First-principles data

K2S3 [Cmc21] by r2SCAN, of the electrons alone, at long wavelengths => birefringence Δn 0.401, index of refraction 1.967
SnICl [Pnma] by r2SCAN, of the electrons alone, at long wavelengths => birefringence Δn 0.370, index of refraction 2.459
P2O5 [Fdd2] by HSE06, of the electrons alone, at long wavelengths => birefringence Δn 0.045, index of refraction 1.525; vs measured: size of the birefringence 0.044 (orthorhombic (metastable)), refractive index 1.578 (orthorhombic, at 589 nm, middle principal value, metastable phase)
RbSbTe2 [R-3m] by r2SCAN, of the electrons alone, at long wavelengths => birefringence Δn 1.362, index of refraction 3.391
K3BiF6 [Fm-3m, no. 225] by HSE06, of the electrons alone, at long wavelengths => birefringence Δn 0.000, index of refraction 1.410
Ba2CaBr3Cl3 [P-62m, no. 189] by r2SCAN, of the electrons alone, at long wavelengths => birefringence Δn 0.046, index of refraction 1.844
Li2AgBiBr6 [C2, no. 5] by r2SCAN, of the electrons alone, at long wavelengths => birefringence Δn 0.140, index of refraction 2.101
BiTeI [P3m1] by r2SCAN, of the electrons alone, at long wavelengths => birefringence Δn 0.767, index of refraction 3.236
KNaPdTe2 [Cmc21, no. 36] by r2SCAN, of the electrons alone => birefringence Δn 1.237
SrCa2Sb2 [P-3m1, no. 164] by r2SCAN, of the electrons alone, at long wavelengths => birefringence Δn 0.094, index of refraction 2.654
NaZnP [P4/nmm, no. 129] by r2SCAN, of the electrons alone, at long wavelengths => birefringence Δn 0.450, index of refraction 2.798
NaTa(BO3)2 [P-3] by HSE06, of the electrons alone, at long wavelengths => birefringence Δn 0.239, index of refraction 1.642
LuOI (lutetium oxide iodide) [P4/nmm, no. 129] by r2SCAN, of the electrons alone, at long wavelengths => birefringence Δn 0.195, index of refraction 2.147
HgZn2S3 [Imm2] by r2SCAN, of the electrons alone, at long wavelengths => birefringence Δn 0.032, index of refraction 2.525
Cs2SnF6 (cesium hexafluorostannate(IV)) [P-3m1, no. 164] by HSE06, of the electrons alone, at long wavelengths => birefringence Δn 0.019, index of refraction 1.450
BaTiN2 [P4/nmm, no. 129] by r2SCAN, of the electrons alone, at long wavelengths => birefringence Δn 0.247, index of refraction 2.770